Within DFT (r2SCAN), Ni4CdP3 (space group Imm2) is found to have a mean Bader charge (Ni) of 0.15 e, a mean Bader charge (Cd) of 0.58 e and a mean Bader charge (P) of -0.39 e.
GaPtMg (space group #189) was studied in DFT (r2SCAN), where its nearest neighbours (Pt–Ga) equals 2.56 Å and its nearest neighbours (Mg–Pt) equals 2.76 Å.